First-principles data

transition-state theory on rev-vdW-DF2//r²SCAN+rVV10 predicts that the reaction O-SiMe2(NMe2)* + N2H4 → O-SiMe2(NHNH2)* + HNMe2 (co-reactant's ligand exchange; following O-H* + SiMe2(NMe2)2 → O-SiMe2(NMe2)* + HNMe2; the grafted Si is bonded to one O of the surface) on low-cristobalite SiO2(101) with 4.9 single silanol groups per square nanometre (cell cross-section 1.63 nm² parallel to the surface) (remark: r2SCAN+rVV10 missed its lab check on barriers; a higher saddle may lie on the way) has a base-10 logarithm of the rate constant (s⁻¹) at 100 °C, with the adsorbed state as the initial state of -4.3, a base-10 logarithm of the rate constant (s⁻¹) at 200 °C, with the adsorbed state as the initial state of -0.8, a base-10 logarithm of the rate constant (s⁻¹) at 300 °C, with the adsorbed state as the initial state of 1.4 and a base-10 logarithm of the rate constant (s⁻¹) at 400 °C, with the adsorbed state as the initial state of 3.0.

optB88-vdW//rev-vdW-DF2 predicts that the reaction Ir(Me-amd)(CO)2(g) → Ir(s) + 1/2 CH3CHNCH3(g) + 1/2 CH3NCCH2(g) + CH2NH(g) + 2 CO(g) (Me-amd: N,N'-dimethylacetamidinate) (remark: this method missed its lab check, putting depositions too far uphill) has a ΔE_elec of reaction of 3.09 eV, a ΔG_rxn (200 °C, each gas at 1 bar) of 0.71 eV, a ΔG_rxn (300 °C, each gas at 1 bar) of 0.27 eV and a ΔG_rxn (400 °C, each gas at 1 bar) of -0.16 eV.

RPBE//rev-vdW-DF2 gives the decomposition of surface-bound MoO2Br2 to surface-bound MoO2Br and Br on Mo(110) with 3.6 coadsorbed C2H5 per nm² (1.12 nm² of surface per periodic cell) (remark: the layer rearranges into a higher form than its reference, and a lower one may exist; the barrier may be too high, as the path starts above the reactants' lowest state; the saddle has no imaginary mode on a rigid slab) an activation energy (Ea) relative to the adsorbed reactant state of 0.83 eV.

optB86b-vdW on r²SCAN geometries predicts that solute Fe atoms in TiSi2 (space group Fddd) (element-rich limits at μi = μi(pure element) or where a vacancy formation energy reaches zero, other compounds neglected) (remark: not checked against measurements) has an equilibrium activation energy for diffusion by the interstitial mechanism, relative to its most stable site (Ti-rich limit) of 2.09 eV and an equilibrium activation energy for diffusion by the interstitial mechanism, relative to its most stable site (Si-rich limit) of 2.92 eV.

r²SCAN-D4/SMD//B3LYP-D4 predicts that Cl2 + SiH2(SiH3)2 → HCl + SiHCl(SiH3)2 (in water) (un-ionized molecules at 1 M in pure water, without explicit solvation) (remark: checked against only a few measurements) has a Gibbs free energy change for the reaction at 25 °C of -269.3 kJ/mol.

r²SCAN gives an O atom (bonded to 1 In and 3 Zn at 1.88 to 2.21 Å) in amorphous ternary oxide containing indium and zinc in a mole ratio of 1 to 3 (pristine structure from quench run 3) (remark: such values missed their lab check; a learned potential made the glass) a C_Q (e²qQ/h) of ¹⁷O of -2.83 MHz and a quadrupole asymmetry parameter η of 0.22.

r²SCAN+rVV10 predicts that free-standing rs-ZnO(110) (bulk space group Fm-3m, thickness of 16 cation layers) (bare surfaces) (remark: not checked against measurements) has a γ_surf (mean of both faces) of 2.0 J/m2, a formation energy E_f with respect to bulk wurtzite (P63mc) of 349.9 meV per cation, an energy of the crystal that it was cut from relative to the bulk wurtzite (P63mc) phase of 148.0 meV per cation and an abs. face-to-face vacuum-level offset of 0.00 eV.

HISS gives interstitial hydrogen near the interfaces of SiO2 on the polar basal faces of 4H-SiC (4.1 Å into the amorphous SiO2 from interface 2, the C face, (000-1), of 4H-SiC against SiO2, bonded to 1 O at charge +1, bonded to 1 Si at charge -1, Fermi level at the VBM of 4H-SiC, against H2 molecules) (remark: one site in one model; not checked against measurements) a ΔHf (q = +1) of -1.78 eV, a ΔHf (q = 0) of 2.32 eV and a ΔHf (q = -1) of 4.93 eV.

r²SCAN predicts that an interstitially incorporated N2 molecule in amorphous indium-zinc oxide (In:Zn molar ratio of 5:1) (relative to N2 in the gas phase, for EF at the conduction band minimum) (remark: a learned potential made the glass; not checked against measurements; without dispersion) has a σ(E_f) across void-adjacent sites for q = 0 of 0.37 eV.

r²SCAN ΔSCF on r²SCAN+rVV10 geometries gives an F atom (bonded to C; one of 3 alike) of intact adsorbed CF3COOH on bare Rh(111) (coverage 1.01 per nm²) (remark: not checked against measurements) a ΔBE(F 1s) vs. F bonded to C in CF3COOH(g) (adsorbate-free surface work function Φ added) of -2.41 eV, an initial-state contribution to the F 1s core-level shift relative to F bonded to C in gas-phase CF3COOH, with the work function of the adsorbate-free surface added of -0.28 eV and a final-state contribution to the F 1s core-level shift relative to F bonded to C in gas-phase CF3COOH, with the work function of the adsorbate-free surface added of -2.13 eV.

r²SCAN-D4//ωB97X-D3(BJ) gives the gas-phase dissociative ionization e⁻ + SiCl4(NHMe2) → SiCl3(NHMe2) + Cl⁺ + 2 e⁻ (remark: not checked against measurements) a 0 K thermochemical limit for the reaction of 17.09 eV.

r²SCAN gives an O vacancy near the interface of amorphous HfO2 on amorphous InGaZn4O7 (1.8 Å into the amorphous HfO2 from interface 1, total charge 0, reaction: the O vacancy + H2 → 2 H on its cations) (remark: one path at one site in one model; may include a change elsewhere in the stack; the reactants have a lower arrangement; only H's modes are counted, with one too many at the saddle; not checked against measurements) a ZPE(TS) − ZPE(initial state), H isotope of -0.135 eV, a ΔE_ZPE‡ (forward, D) of -0.096 eV, a zero-point vibrational energy correction to the reverse activation barrier, ordinary hydrogen (¹H) of -0.096 eV, a ΔE_ZPE,rev (D) of -0.068 eV, a zero-point energy correction to the reaction energy, with hydrogen of -0.039 eV and a zero-point vibrational energy (ZPVE) correction to the energy of reaction, deuterium case of -0.028 eV.

GGA-PBEsol predicts that wurtzite GaN alloyed with Be and Si at 8.33% and 8.33% of the cation sites, respectively (cell and ions relaxed to zero stress, single Ga40Be4Si4N48 SQS cell) (remark: the same calculation in HSE06 missed its lab check) has a calculated band gap (counting any defect levels) of 1.9 eV.

LAK on r²SCAN geometries gives an O atom (bonded to 2 In and 2 Zn; 3.70 Å from the defect) at an O vacancy holding one H (charge +1; as H on metal; the missing O was bonded to 3 In and 1 Zn; nearest metals In at 1.9 Å, Zn at 2.0 Å, In at 2.5 Å, In at 3.1 Å and Zn at 3.5 Å) in a-InGaZnO (In:Ga:Zn = 4:2:3) (remark: such values missed their lab check; a learned potential made the glass; the sign means little, as η is near 1) a C_Q (e²qQ/h) of ¹⁷O of 2.61 MHz.

GGA-PBEsol predicts that Ir2 cluster on Cu(111) (lowest-energy isomer identified, without surface reaction) (remark: the same calculation in r2SCAN+rVV10 missed its lab check) has an Eb = [n E_adatom/slab − E_cluster/slab − (n − 1) E_slab]/n of 0.77 eV, a single-atom removal energy, referenced to an isolated adatom on the surface of 1.55 eV, an energy per metal atom referenced to the bulk phase of the metal of 2.71 eV and an average binding energy per atom of the supported cluster, free-atom reference (positive = bound) of 5.67 eV.

r²SCAN gives the (111) surface plane of NiAl (space group Pm-3m) (16.5 Å thick slab, stepped cut, 4.05 × 7.01 Å surface cell, topmost Ni atom) a q_Bader of -1.36 e and a shortest Ni-Al interatomic distance of 2.247 Å.

r²SCAN+rVV10//rev-vdW-DF2 gives the reaction CHCHCCHO* + O* → CHCHCCO* + OH* on Ru(10-15) (remark: not checked against measurements) a reaction energy E_rxn, non-interacting separate adsorbates of 0.32 eV.

LAK on r²SCAN geometries predicts that an O atom (neighbours Ga at 1.81 Å (which has 3 O), Zn at 2.00 Å (5 O), Ga at 2.06 Å (5 O); 3.2 Å from the defect) at an O vacancy holding one H (charge 0; as H on metal; the missing O was bonded to 3 Ga; nearest metals Ga at 1.8 Å, Ga at 2.0 Å, Ga at 2.3 Å, In at 2.9 Å and Zn at 3.1 Å) in a-InGaZnO (In:Ga:Zn = 1:4:1) (remark: a learned potential made the glass; the structure isn't a minimum in HSE06; this form is never the stable one in HSE06) has a local s spin magnetization inside the PAW sphere of 0.007 electrons and a p spin population ρp inside the atom's PAW sphere of 0.097 electrons.

HSE06-D3(BJ)//r²SCAN+rVV10 gives the reaction H* + H* → H2(g) (recombinative desorption) at two bonded surface atoms (Si-H and C-H) on H-covered (11-20) face of 4H-SiC (cell cross-section 1.07 nm² parallel to the surface) (remark: r2SCAN+rVV10 missed its lab check on barriers) an activation barrier of 3.52 eV and an Eb,rev referenced to the adsorbed products of 0.48 eV.

DD-PBE0 predicts that interstitial O2 in a-InGaZnO with In:Ga:Zn = 1:3:6 (site by a void, relaxed structure for q = 0: triplet O2, zero metal coordination on each O) (remark: a learned potential made the glass; not checked against measurements, and a related check on crystals missed; one site in one model; includes a lasting rearrangement of the glass) has a transition level (0/2-) below Ec of 1.26 eV, an acceptor level (0/-) below Ec of 1.34 eV and a double acceptor level (-/2-) below Ec of 1.17 eV.

HSE06 on r²SCAN geometries gives a Zn atom (bonded to 4 O; 2.36 Å from the defect) at interstitial H (charge -1; as a hydroxyl; nearest metals Zn at 2.4 Å, Ga at 2.5 Å, Zn at 2.5 Å, Zn at 2.5 Å and Ga at 3.0 Å) in amorphous Ga-Zn oxide (Ga:Zn = 1:2) (remark: such values missed their lab check; a learned potential made the glass; metals trap two of the electrons, and in HSE06 such forms are almost never as stable as charge +1) a C_Q (e²qQ/h) of ⁶⁷Zn of -30.4 MHz.

GGA-PBEsol predicts that wurtzite AlN alloyed with Zn and Hf at 16.7% and 16.7% of the cation sites, respectively ((0001) film, εxx = εyy = -3%, single SQS cell (Al32Zn8Hf8N48)) (remark: not checked against measurements) has a lattice parameter a of 3.122 Å and a cell parameter c of 5.194 Å.

ωB97M-V//r²SCAN+rVV10 gives NH3 on C-type (bixbyite) Y2O3(111) after fluorination to 3.1 bridging F per square nanometre (non-dissociative adsorption, θ = 0.52 nm⁻²) (remark: not checked against measurements) an adsorption energy (negative if bound) of -1.03 eV.

PBE0-D3(BJ)//ωB97X-D3(BJ) predicts that dissociative electron ionisation of isolated SnF(NH2)3 (products: SnF(NH2)2, NH2⁺, 2 e⁻) (remark: not checked against measurements) has a 0 K thermochemical limit for the reaction of 14.04 eV.

B2GP-PLYP-D3(BJ)//ωB97X-D3(BJ) gives the gas-phase dissociative ionization e⁻ + CuH(vtms) → Cu(vtms)⁺ (rearranged) + H + 2 e⁻ (vtms: vinyltrimethylsilane) (remark: not checked against measurements) a 0 K thermochemical limit for the reaction of 8.95 eV.

ωB97X-D3(BJ) predicts that the pre-reaction complex for MoO2Br2 + Si(NH2)4 → MoO(OSi(NH2)3)(NH2)Br2 in the gas phase (singlet; second reactant: a molecular model of an amino group; surface modeled: silicon nitride) has a r_Si–N (bond cleaved in the reaction) of 1.77 Å, a Si-N MBO (bond broken on reaction) of 1.00, a Mo-N bond distance (bond that forms during the reaction) of 2.39 Å, a Mayer bond order (MBO) of the Mo–N bond created during the reaction of 0.34, a Si-O bond distance (bond that forms during the reaction) of 4.32 Å and a Mayer bond order (MBO) of the Si–O bond created during the reaction of 0.00.

transition-state theory on optB88-vdW//r²SCAN+rVV10 predicts that BCl3 adsorbed on Cl-terminated Si(100)-(2×1), one Cl per surface dimer atom (cell footprint 1.18 nm²) (remark: not checked against measurements) has a log10 of the rate constant for non-dissociative desorption in s⁻¹ at 150 °C of 12.5.

r²SCAN gives arsenic-doped Si3Ge (P-4m2) containing 1.9×10²⁰ cm⁻³ of substitutional As_Ge (1.56% of that sublattice) (ordered alloy, periodically repeated neutral dopants, lattice constants fixed at the undoped r2SCAN values, no SOC) (remark: the same calculation in HSE06 missed its lab check) a calculated doped-minus-undoped band gap difference using the host-like band edges of -0.031 eV.

ωB97M-V//PBE0-D3(BJ) predicts that the gas-phase reaction OCHCHCO → OCCHCO + H (remark: not checked against measurements) has an enthalpy of reaction at 298 K of 373.8 kJ/mol.

B2GP-PLYP-D3(BJ)//ωB97X-D3(BJ) predicts that the gas-phase dissociative electron attachment e⁻ + NbF2Cl2 → NbF2Cl + Cl⁻ (remark: not checked against measurements) has a 0 K thermochemical limit for the reaction of 0.60 eV.

rev-vdW-DF2//r²SCAN+rVV10 predicts that the reaction Si3H8(g) → Si2H5* + SiH3* (dissociative adsorption) at the two atoms of one dimer (bare Ge and bare Ge) on otherwise hydrogen-covered germanium (001)-(2×1) surface (cell cross-section 2.56 nm² parallel to the surface) (remark: not checked against measurements) has an adsorption energy of the reactant before it reacts (negative values mean binding) of -0.47 eV and a reaction energy at the most stable site found, from separated reactants to product of -1.87 eV.

r²SCAN+rVV10 with PBEsol's Born charges and ε∞ gives perovskite SrTiO3 ((110) film at -2% biaxial strain, space group Imm2, pseudocubic axes a ≤ b, single domain at 0 K and fixed strain) (remark: this method missed its lab check; a very soft mode makes the permittivity uncertain normal to the film; functionals disagree over twofold along one direction; functionals disagree on whether it's polar; the cell is polar, so this may be a frozen ferroelectric's response; omits the quantum motion that keeps real SrTiO3 non-polar) an average static dielectric constant of 570, an out-of-plane static dielectric constant of 1150, an εs along a of 800, a static dielectric constant along b of 800 and a static k value in the c direction of 116.